Computed values

Cu (Fm-3m), dissolved Ru
functional: PBEsol on r2SCAN geometries
remark: the same calculation in r2SCAN missed its lab check on differences between solutes
activation energy for vacancy-mediated diffusion at equilibrium, referenced to the most stable site: 2.54 eV

dissociation of adsorbed MoNF₄ into adsorbed MoNF₃ and F on Mo/N-terminated β-Mo₂N(001)
functional: r2SCAN+rVV10//rev-vdW-DF2
remark: this method puts whole depositions too far uphill
reaction energy at infinite separation of the adsorbed species: -0.60 eV

1.56 at.% Tl-substituted Ge (Fd-3m, impurity density 6.8×10²⁰ cm⁻³), regularly spaced neutral dopants, constrained to the pristine r2SCAN cell, no SO coupling, CBM assigned to the L point
functional: TASK on r2SCAN geometries
remark: not checked against measurements
distance of the Fermi level below the top of the valence band when as many holes are added to the undoped host's rigid bands: 0.361 eV
N(EF) of the undoped host with rigid bands at the same hole concentration: 3.1e+21 per eV per cm³

alpha-Al₂O₃ (R3̄c), C_{Al}–C_{Al} complex, lowest-energy configuration for each charge state
functional: HSE06
remark: not checked against measurements
variation in defect formation energy with Fermi level at the top of the valence band, charge state +2, isotropic volume change of -1.5%: 64 meV
variation in defect formation energy with Fermi level at the top of the valence band, charge state +2, isotropic volume change of +1.5%: -85 meV
strain-induced shift in formation energy under -2% in-plane biaxial strain on (001), q = +2, EF = E_VBM: -255 meV
strain-induced shift in formation energy under +2% in-plane biaxial strain on (001), q = +2, EF = E_VBM: 525 meV
E_form(ε = -1%) − E_form(ε = 0), uniaxial σ ∥ [100], q = +2, EF = EV, lowest-energy orientation: -74 meV
E_form(ε = +1%) − E_form(ε = 0), uniaxial σ ∥ [100], q = +2, EF = EV, lowest-energy orientation: 49 meV

zinc-blende InP (F-43m), O on P's site next to interstitial H, in its lowest form at each charge
functional: HSE06
variation in defect formation energy with Fermi level at the top of the valence band, charge state +2, isotropic volume change of -1.5%: 80 meV
variation in defect formation energy with Fermi level at the top of the valence band, charge state +2, isotropic volume change of +1.5%: -86 meV
formation energy relative to the unstrained crystal at -2% biaxial strain in the (001) plane, most stable orientation, defect charge +2, Fermi energy at the valence band edge: 153 meV
formation energy relative to the unstrained crystal at +2% biaxial strain in the (001) plane, most stable orientation, defect charge +2, Fermi energy at the valence band edge: 91 meV
E_form(ε = -1%) − E_form(ε = 0), uniaxial σ ∥ [110], q = +2, EF = EV, lowest-energy orientation: 85 meV
E_form(ε = +1%) − E_form(ε = 0), uniaxial σ ∥ [110], q = +2, EF = EV, lowest-energy orientation: 23 meV

vacuum-separated Hf₀.₅Zr₀.₅O₂ (1̄01) slab containing 8 cation layers and constructed from the monoclinic structure (space group P21/c), hafnium planes alternating with zirconium planes, each surface carrying 1 NH in place of 1 O per 35 Å² cell
functional: one-shot HSE06 on r2SCAN+rVV10 orbitals and geometries
remark: not checked against measurements; sensitive to the arrangement of H; the k-mesh can miss a band edge
E_vac − E_VBM averaged over both surfaces: 6.25 eV
electron affinity referenced to the mean vacuum level of the two surfaces: 1.46 eV
computed bandgap (counting any surface states): 4.78 eV

anatase (TiO₂), Ptᵢ center
functional: r2SCAN
remark: the spin is unsure; a lower state may be missing
no. of unpaired e⁻ (charge +5): 1
no. of unpaired e⁻ (charge +4): 0.0
no. of unpaired e⁻ (charge +2): 0.0
local magnetic moment on the Pt atom in charge state +5, within its PAW sphere: 0.30 μB

O-precovered Ru(0001) (0.25 ML, hcp sites, 2×2), N atom (bonded to 2 C and Ti, and to Ru of the surface; one of 2 alike) of intact adsorbed Ti(NMe2)4, surface coverage 0.99 nm⁻²
functional: PBEsol ΔSCF on r2SCAN+rVV10 geometries
remark: its lab check passed, but had no case like this
N 1s core-electron binding energy (CEBE) from EF on a scale anchored to one measured line: 398.22 eV

Si(100)-(2×1), with one NH2 and one H on each dimer, and every NH2 on the same side of the row, band of the antisymmetric N-H stretch of NH2 bonded to Hf and Si (one mode per cell) at the reacting site after the step N-H* + HfCl4 → N-HfCl3* + HCl, 1.2 nm² cell
functional: r2SCAN+rVV10
remark: the product may have lower forms
harmonic vibrational frequency: 3484 cm-1
0→1 transition wavenumber (Morse oscillator estimate): 3325 cm-1
harmonic wavenumber after deuteration (H → D): 2565 cm-1

amorphous multicomponent oxide with In, Ga and Zn cations in a mole ratio of 1:3:6, O atom (neighbours Ga at 1.79 Å (which has 4 O), Zn at 1.89 Å (4 O), Zn at 1.92 Å (3 O); 2.54 Å from the defect) at interstitial H (charge -1; as H on metal; nearest metals Zn at 1.7 Å, Zn at 1.7 Å, Ga at 2.6 Å, Zn at 2.7 Å and Ga at 3.0 Å)
functional: r2SCAN ΔSCF
remark: not checked against measurements; a learned potential made the glass; usually not the lowest form at this charge; without the cell's charged background, about 0.2 eV higher per unit of positive charge
core-electron binding energy shift ΔCEBE of O 1s from the O mean in the defect-free film: -0.20 eV

gas-phase dissociative electron attachment e⁻ + Si(nBu)F2 → SiF2⁻ + nBu
functional: PBE0-D3(BJ)//ωB97X-D3(BJ)
remark: not checked against measurements
thermodynamic threshold (T = 0 K): 1.33 eV

perovskite polymorph of SrTiO₃, (001) epilayer with -3% biaxial strain, sp. gr. I4cm
functional: r2SCAN+rVV10
remark: not checked against measurements
Ti effective coordination number: 5.6
largest titanium shift from the ideal position: 0.14 Å
largest oxygen shift from the ideal position: 0.27 Å

wurtzite AlN, (0001) film at +1% biaxial strain, uniform polarization reversal through the layered hexagonal structure
functional: r2SCAN
spontaneous polarisation along c, taken as half the switched charge: 130.0 μC/cm2

Si₃N₄(0001) (β phase, NH₂: 6.0 nm⁻², NH: 6.0 nm⁻²), O atom (in C5H7O2, which has no bond to the surface; bonded to C; accepting 3 H bonds from N; one of 2 alike) of reacted acetylacetone (enol) (split into C5H7O2 (with no bond to the surface) and H (on N)), surface coverage 0.67 nm⁻²
functional: r2SCAN ΔSCF on r2SCAN+rVV10 geometries
remark: its lab check passed, but had no case like this; other products may be lower
O 1s XPS peak position on a binding-energy scale zeroed at the adsorbate-free surface's vacuum level and calibrated with one measured line: 534.61 eV

H at an interstitial site in amorphous In-Ga-Zn oxide (In:Ga:Zn = 1:2:1 at. ratio), 171-atom supercell, sample 7
functional: r2SCAN + transition-state theory
remark: a learned potential made the glass; the activation energy is too high, to judge by measurements
effective activation energy of defect diffusion, charge state +1, 100 to 400 °C: 1.19 eV
log10 of the Arrhenius prefactor of the diffusivity in cm²/s for charge +1 between 100 and 400 °C: -1.6

In-Zn-O in the amorphous phase (In:Zn at. ratio 1:3), Zn atom (bonded to 4 O; 2.92 Å from the defect) at interstitial H (charge +1; as a hydroxyl; nearest metals Zn at 2.4 Å, Zn at 2.4 Å, Zn at 2.5 Å, Zn at 2.9 Å and Zn at 2.9 Å)
functional: HSE06 on r2SCAN geometries
remark: such values missed their lab check; a learned potential made the glass
nuclear quadrupole coupling constant C_Q of ⁶⁷Zn: 18.5 MHz